First-principles data

At the SevenNet-l3i5 (machine-learned potential) level, a sheet of barium strontium bismuth oxide BaSrBi4O8 shows an alloy formation energy referenced to the corresponding SrBi2O4 and BaBi2O4 sheets of 3.629 meV per atom.